Simulation summary

With r2SCAN, we obtain for HfTi₂O₆ (I4₁/amd, #141) a density ρ of 5.57 g/cc, an E_hull (compound itself excluded from the hull) of 35 meV/atom and an E_coh per atom of 7.09 eV per atom. Calculations on KGa₃Ge (I4mm, #107) with r2SCAN+rVV10 yield a density ρ of 5.00 g/cc, an E_coh per atom of 3.01 eV per atom and a total DOS at the Fermi energy of 0.193 per eV per atom. Calculations on K4Ag(CN2)2Br (Immm) with r2SCAN+rVV10 yield a density ρ of 3.19 g/cc and an E_coh per atom of 4.16 eV per atom. Calculations on MgHfAs₂ (Pnnm, #58) with r2SCAN yield a density ρ of 7.10 g/cc, an E_hull (compound itself excluded from the hull) of 49 meV/atom, an E_coh per atom of 4.37 eV per atom and a total DOS at the Fermi energy of 0.07 per eV per atom. Calculations on GaO (P6₃/mmc, #194) with rev-vdW-DF2 yield a density ρ of 5.40 g/cc and an E_hull (compound itself excluded from the hull) of 140 meV/atom. With r2SCAN+rVV10, we obtain for Rb2In4Se7 (P31c) a density ρ of 4.48 g/cc, an E_hull (compound itself excluded from the hull) of 63 meV/atom and an E_coh per atom of 3.29 eV per atom. Calculations on Cs₂Sc₅Th₃As₄Te₆ (R3̄m, #166) with r2SCAN yield a density ρ of 6.34 g/cc, an E_coh per atom of 4.70 eV per atom and a total DOS at the Fermi energy of 0.363 per eV per atom. With r2SCAN+rVV10, we obtain for RbLiBa2Th4CO3F12 (C2/m) a density ρ of 7.18 g/cc, an E_hull (compound itself excluded from the hull) of 70 meV/atom and an E_coh per atom of 6.26 eV per atom. With r2SCAN, we obtain for CoGe (Pnma, #62) a density ρ of 8.37 g/cc, an E_hull (compound itself excluded from the hull) of -83 meV/atom and an E_coh per atom of 4.41 eV per atom. As measured, CoGe (Ni3Sn4 type, C2/m) has a density of 8.24 g/cm³ (pycnometric). Calculations on K₄₇Mg₈Hg₂I₆₃ (Pmm2, #25) with r2SCAN+rVV10 yield a density ρ of 3.24 g/cc, an E_hull (compound itself excluded from the hull) of 46 meV/atom and an E_coh per atom of 2.78 eV per atom. Calculations on CdAu₂O₄ (Fddd, #70) with r2SCAN yield a density ρ of 8.84 g/cc and an E_coh per atom of 3.17 eV per atom. Calculations on Ta3Co3GaSiAs (C2221) with r2SCAN yield a density ρ of 11.01 g/cc, an E_hull (compound itself excluded from the hull) of 23 meV/atom and an E_coh per atom of 5.89 eV per atom. With r2SCAN+rVV10, we obtain for CsMgHfF₇ (Cmcm, #63) a density ρ of 5.36 g/cc, an E_hull (compound itself excluded from the hull) of 32 meV/atom and an E_coh per atom of 5.42 eV per atom. With r2SCAN, we obtain for La₂Hf₃O₉ (P3̄c1, #165) a density ρ of 7.90 g/cc, an E_hull (compound itself excluded from the hull) of 87 meV/atom and an E_coh per atom of 7.50 eV per atom. With r2SCAN+rVV10, we obtain for Mg₁₂CdZn₂TcTe₁₆ (I4̄2m, #121) a density ρ of 4.23 g/cc, an E_hull (compound itself excluded from the hull) of 79 meV/atom and an E_coh per atom of 3.09 eV per atom. With r2SCAN, we obtain for Ca₂MgIr₂ (Immm, #71) a density ρ of 7.57 g/cc, an E_hull (compound itself excluded from the hull) of 15 meV/atom, an E_coh per atom of 4.45 eV per atom and a total DOS at the Fermi energy of 0.51 per eV per atom. With r2SCAN, we obtain for WMoNi₂P₄ (P6̄m2, #187) a density ρ of 8.05 g/cc, an E_hull (compound itself excluded from the hull) of 104 meV/atom, an E_coh per atom of 5.02 eV per atom and a total DOS at the Fermi energy of 0.10 per eV per atom. Calculations on TiO2 (C2/m) with PBEsol yield a density ρ of 3.74 g/cc and an E_hull (compound itself excluded from the hull) of 26 meV/atom. In experiments on TiO2 (phase not stated), the density is 4.26 g/cm³ (theoretical density). Calculations on KTiW₃Si₈N₁₆ (P6₃/mmc, #194) with r2SCAN yield a density ρ of 5.14 g/cc, an E_hull (compound itself excluded from the hull) of 15 meV/atom, an E_coh per atom of 6.10 eV per atom and a total DOS at the Fermi energy of 0.14 per eV per atom. Calculations on NiHg3 (Cmmm) with r2SCAN yield a density ρ of 12.90 g/cc, an E_coh per atom of 1.40 eV per atom and a total DOS at the Fermi energy of 0.485 per eV per atom. With r2SCAN+rVV10, we obtain for BaLaAgTe₃ (Cmcm, #63) a density ρ of 6.22 g/cc, an E_hull (compound itself excluded from the hull) of -35 meV/atom and an E_coh per atom of 4.42 eV per atom. Calculations on Ca3Ge2S2 (R-3m) with r2SCAN yield a density ρ of 3.40 g/cc, an E_hull (compound itself excluded from the hull) of 16 meV/atom and an E_coh per atom of 4.48 eV per atom. Calculations on CuIn₁₁W₁₂O₄₈ (Fmmm, #69) with r2SCAN+U yield a density ρ of 8.21 g/cc and an E_hull (compound itself excluded from the hull) of 32 meV/atom. With r2SCAN, we obtain for Mo₉Tc₁₁Zn₃Si₃₇ (P4mm, #99) (non-spin-polarized) a density ρ of 6.71 g/cc, an E_coh per atom of 5.40 eV per atom and a total DOS at the Fermi energy of 0.222 per eV per atom. With r2SCAN, we obtain for InAsO₄ (Pbcn, #60) a density ρ of 6.37 g/cc, an E_hull (compound itself excluded from the hull) of -85 meV/atom and an E_coh per atom of 4.37 eV per atom. Calculations on Ni₃CuGe₄ (Pm, #6) with r2SCAN yield a density ρ of 7.96 g/cc, an E_coh per atom of 4.32 eV per atom and a total DOS at the Fermi energy of 0.369 per eV per atom. Calculations on Ca₃SiO (R3̄, #148) with HSE06 yield a density ρ of 2.34 g/cc and an E_hull (compound itself excluded from the hull) of 328 meV/atom. With r2SCAN, we obtain for AlSn₃I₅Cl₄ (P3̄, #147) a density ρ of 3.79 g/cc, an E_hull (compound itself excluded from the hull) of 47 meV/atom and an E_coh per atom of 2.86 eV per atom. With r2SCAN, we obtain for orthorhombic SrCuO₂ a density ρ of 5.34 g/cc, an E_hull (compound itself excluded from the hull) of -10 meV/atom and an E_coh per atom of 4.78 eV per atom. As measured, it has a density of 5.32 g/cm³ (single crystal, X-ray density). With r2SCAN, we obtain for Ir₃O₆(O₂) (P2₁/c, #14) a density ρ of 9.78 g/cc, an E_hull (compound itself excluded from the hull) of 98 meV/atom, an E_coh per atom of 4.69 eV per atom and a total DOS at the Fermi energy of 0.45 per eV per atom. With r2SCAN, we obtain for Y3O4 (R-3m) a density ρ of 5.69 g/cc, an E_hull (compound itself excluded from the hull) of 186 meV/atom, an E_coh per atom of 6.89 eV per atom and a total DOS at the Fermi energy of 0.25 per eV per atom. Calculations on Ir5Zn2SiB2 (P4/mbm) with r2SCAN yield a density ρ of 15.30 g/cc, an E_hull (compound itself excluded from the hull) of 18 meV/atom, an E_coh per atom of 5.96 eV per atom and a total DOS at the Fermi energy of 0.12 per eV per atom.